Computed values

hybrid DFT (HSE06) gives In interstitial near the amorphous Al₂O₃/amorphous InGaZn₄O₇ interface (4.5 Å into the amorphous Al2O3 from interface 2, bonded to 6 O at charge +3, bonded to 1 Al + 1 O at charge +1) (remark: one site in one model; one charge is only metastable; this method missed its lab check) an E_t − E_v (+3/+2), a-InGaZn₄O₇ of 3.66 eV, an E_C − E_t (+3/+2, a-InGaZn₄O₇) of -1.19 eV, an E_t − E_v (+3/+2), a-Al₂O₃ of 3.51 eV, an E_C − E_t (+3/+2, a-Al₂O₃) of 1.93 eV, an E_t − E_v (+3/+1), a-InGaZn₄O₇ of 3.12 eV and an E_C − E_t (+3/+1, a-InGaZn₄O₇) of -0.65 eV.

DFT (r2SCAN) predicts that O-site N near the a-SiO₂/a-InGaZnO₄ interface (0.3 Å into the amorphous SiO2 from interface 1, at a site bonded to 1 In + 1 Si + 1 Zn, Fermi level at the VBM of amorphous InGaZnO4, against N2 molecules and O2 molecules) (remark: one site in one model; includes a wider rearrangement of the stack; not converged with the cell's size; an unsure charge correction; its depth differs with its charge; not checked against measurements) has a formation energy of the defect with charge q = +5 of 0.43 eV.

HISS gives the point defect S_O in cassiterite (stannic oxide) (net spin 0 μB at charge +2 and 1 μB at charge +1, in a metastable form at charge +2) (remark: one charge is never the lowest (negative U)) a mass-weighted displacement ΔQ between charge states +2 and +1 of 7.16 amu^½ Å and a largest shift in atomic position between the relaxed +2 and +1 charge states of 0.79 Å.

rev-vdW-DF2//r²SCAN+rVV10 predicts that the reaction O(g) → O(surface) on O/c-TaN(100) (cubic phase) with 10.4 O atoms nm⁻² adsorbed on the originally clean surface (0.77 nm² cell) (remark: not checked against measurements; a lower structure may exist; a rebuilt layer, which a real surface needn't reach; r2SCAN+rVV10's magnetism here may be an artefact; the slab may be too thin; the starting surface has a lower form) has a mean energy of reaction for building up this coverage from zero of -7.30 eV.

DFT (r2SCAN) predicts that a Ga atom (bonded to 5 O; 3.94 Å from the defect) at interstitial H (charge -1; as H on metal; nearest metals In at 1.8 Å, In at 2.2 Å, In at 2.8 Å, Ga at 3.6 Å and In at 3.6 Å) in a-InGaZnO (In:Ga:Zn = 3:1:1) (remark: not checked against measurements; a learned potential made the glass; the structure isn't a minimum in HSE06; usually not the lowest form at this charge; includes a lasting rearrangement of the glass; without the cell's charged background, about 0.2 eV higher per unit of positive charge; with the core hole its sign may differ) has an initial-state Ga 1s core-level binding energy shift relative to the Ga average in the defect-free film of -0.46 eV and an initial-state chemical shift of the Ga 1s XPS binding energy from the same atom's defect-free value of -0.20 eV.

r²SCAN ΔSCF on r²SCAN+rVV10 geometries predicts that an N atom (bonded to H and 2 C, and to Si of the surface) of intact adsorbed HNMe2 on bare Si0.5Ge0.5(100), with buckled dimers (p(2×2)) (coverage 0.82 per nm²) (remark: one random arrangement of the alloy) has an E_B(N 1s) (adsorbate-free surface E_vac = 0, calibrated to one experimental line) of 406.18 eV.

DFT (r2SCAN) gives an O atom (bonded to 2 In and 1 Ga; 3.44 Å from the defect) at an O vacancy with one H 4.2 Å away (charge -1; as H on metal; the missing O was bonded to 1 In and 2 Ga; the metals nearest to the vacant site are Zn at 1.7 Å, In at 1.8 Å, In at 2.3 Å, In at 2.4 Å and Ga at 3.5 Å) in a-InGaZnO (In:Ga:Zn = 4:1:1) (remark: such values missed their lab check; a learned potential made the glass; metals trap two of the electrons, and in HSE06 such forms are almost never as stable as charge +1) a ¹⁷O C_Q of 5.41 MHz and an electric field gradient asymmetry parameter of 0.16.

RPBE//rev-vdW-DF2 predicts that Ru(tmm)(CO)₃* -> Ru(CO)₃* + tmm* on Ru(101̄5) with 8.9 O/nm² precoverage (1.69 nm² cell, tmm: trimethylenemethane) (remark: the layer has a lower arrangement that the search missed; the layer rearranges into a higher form than its reference, and a lower one may exist; the search may have missed a lower arrangement of the layer; the clean surface's value is doubtful) has a ΔΔE_TS (covered − clean, each vs. gas phase) of 2.92 eV.

rev-vdW-DF2//r²SCAN+rVV10 gives the reaction Pd* + CH3CN(g) → Pd(CH3CN)* at a top Pd atom (originally bonded to 4 Cl) on α-PdCl₂ (110) (1.55 nm² cell) (remark: not checked against measurements; a state may be metastable) an energy change on ligand uptake of -0.12 eV.

LAK on r²SCAN geometries predicts that a Ga atom (bonded to 4 O; 3.13 Å from the defect) at interstitial H (charge -1; as a hydroxyl; nearest metals Ga at 2.5 Å, In at 2.7 Å, Ga at 2.9 Å, In at 2.9 Å and Ga at 3.1 Å) in a-InGaZnO (In:Ga:Zn = 2:3:1) (remark: such values missed their lab check; a learned potential made the glass; metals trap two of the electrons, and in HSE06 such forms are almost never as stable as charge +1) has a ⁷¹Ga quadrupole coupling constant (C_Q) of 20.1 MHz.

G0W0@ωB97X-D3(BJ)//ωB97X-D3(BJ) gives gaseous ZrCl3(dmp) (name: trichloro(3-dimethylaminopropyl)zirconium) (remark: not checked against measurements) an electron binding energy of occupied level 13, numbered downward from the highest with degenerate levels taken together of 15.0 eV, an electron binding energy of occupied level 14, numbered downward from the highest with degenerate levels taken together of 15.8 eV, an electron binding energy of occupied level 15, numbered downward from the highest with degenerate levels taken together of 16.4 eV, an electron binding energy of occupied level 16, numbered downward from the highest with degenerate levels taken together of 17.4 eV, an electron binding energy of occupied level 17, numbered downward from the highest with degenerate levels taken together of 19.4 eV and an electron binding energy of occupied level 18, numbered downward from the highest with degenerate levels taken together of 20.9 eV.

rev-vdW-DF2 predicts that the band of the antisymmetric B-H stretch of BH2 bonded to Si and Sn (one mode per cell) at the reacting site after the step BH3(g) → BH2* + H* (at the two atoms of one dimer (bare Si and bare Sn)) on clean Si(001)-2×1 (2.4 nm² cell) (remark: the product may have lower forms) has a harmonic vibrational frequency of 2529 1/cm.

RPBE//rev-vdW-DF2 gives Cl loss from adsorbed SiCl₄ to give SiCl₃* and Cl* on the Co/Si termination of CoSi(100) after preadsorption of 3.4 CO/nm² (1.17 nm² cell) (remark: DFT didn't follow the whole path) a ΔΔE_TS (covered − clean, each vs. gas phase) of -0.14 eV.

r²SCAN on HSE06 geometries predicts that a nearest-neighbor C_N–V_B pair in cubic BN (boron nitride) (F4̄3m) (charge -1, spin 1/2, about Cs symmetry, nucleus: B with 4 N at 1.52 to 1.59 Å, 1.52 Å from the atom with the most spin, mean of 2 alike, the higher in isotropic coupling's size of 2 such) has a boron-11 quadrupole coupling constant (QCC) of -0.60 MHz and a spin density integrated over the atom's Voronoi cell of -0.006 electrons.

PBEsol on HSE06 geometries predicts that a nearest-neighbor Ge_Al–Hf_Al pair in alpha-aluminium oxide (charge -1, spin 1/2, about C3 symmetry, nucleus: Hf with 6 O at 2.00 to 2.17 Å, part of the defect, 2.7 Å from the atom with the most spin) has a spin density integrated over the atom's Voronoi cell of 0.147 electrons.

TASK on r²SCAN+rVV10 geometries gives a short-circuited TiN(111)/ZrO₂(001)/TiN(111) capacitor with a polar Pca2_1 film and Ti-terminated electrodes (8 cation planes thick, rock-salt TiN strained to fit the film, abrupt single-domain model, polarization counted from cubic fluorite, with 1/2 N added for each outermost cation at its top interface) (remark: not checked against measurements; a band edge is near the Fermi level in r2SCAN+rVV10, so carriers may spill into the film; electrons in the film probably pin an interface's barrier) an average electron barrier of the two contacts, poled up minus poled down of 0.21 eV.